DFT results

Zn2Pb2SnSe5 (space group I4/mmm), at 4 GPa
functional: PET-OMAD-S (machine-learned potential)
V/N: 22 Å³ per atom

Mg2RuCu (space group P4/mmm, no. 123), (110) in-plane biaxial strain of +3%
functional: optB88-vdW
DOS within ~0.2 eV of E_F: 0.469 states/eV per atom
average Fermi velocity: 4.319 10⁵ m/s
strain energy per atom: 14.15 meV/atom
average in-plane stress (σ_xx + σ_yy)/2 (tensile > 0): 4.619 GPa

Ba3Mg2Cu2As4 (space group P-3m1, no. 164), +2% [11-20] uniaxial strain
functional: PET-OMAD-S (machine-learned potential)
V/N: 25 Å³ per atom

InNbS3 (space group P2_1/m, no. 11), (100) in-plane biaxial strain of +1%
functional: r2SCAN+rVV10
DOS within ~0.2 eV of E_F: 0.203 states/eV per atom

AuCu3-type PuAl3
functional: MACE-MPA-0 (machine-learned potential)
formation energy: -0.3 eV atom⁻¹
experimental value: PuAl3 (phase not stated): formation enthalpy = -180.8 kJ/mol

In7GaSe5S3 (space group P3m1, no. 156)
functional: HSE06+D3
calculated E_g: 1.2 eV

Ga5N3Se3 (space group Pmm2, no. 25)
functional: PET-MAD-S 1.6 (machine-learned potential)
V/N: 16 Å³ per atom

Hg2Cd4S3Se3 (space group P3m1)
functional: optB86b-vdW
calculated E_g: 0.0 eV

CsCl-type TiCo
functional: r2SCAN+SOC
DOS within ~0.2 eV of E_F: 0.605 states/eV per atom
largest single-site spin moment (m_max): 1.363 Bohr magnetons
largest absolute orbital contribution to an atom's magnetic moment: 0.039 Bohr magnetons

CdMnSi (space group P4/nmm, no. 129), with the lattice vectors of MgMnSi
functional: HSE06
DOS within ~0.2 eV of E_F: 0.305 states/eV per atom
spin polarization near the Fermi level: -14.09 %
largest single-site spin moment (m_max): 3.964 Bohr magnetons

G-phase MnAl12, under an applied pressure of 20 GPa
functional: LAK
calculated E_g: 0.0 eV

In4GaSb2As3 (space group Cm, no. 8), (100) in-plane biaxial strain of +0.5%
functional: MACE-MPA-0 (machine-learned potential)
strain energy per atom: 0.416 meV/atom
average in-plane stress (σ_xx + σ_yy)/2 (tensile > 0): 0.430 GPa

CsNaZnS2 (space group C2/c)
functional: HSE06
formation energy: -1.1 eV atom⁻¹

ordered Ba0.75Ca0.25O (space group Cmmm, no. 65)
functional: GGA-PBEsol
remark: doubtful: two programs disagree under PBEsol
formation energy: -2.7 eV atom⁻¹

Sr3SiN3 (space group R-3)
functional: HSE06
V/N: 18 Å³ per atom

Fe5PtPdNi (space group Imma, no. 74)
functional: GAM
magnetization M: 2.0 Bohr magnetons per atom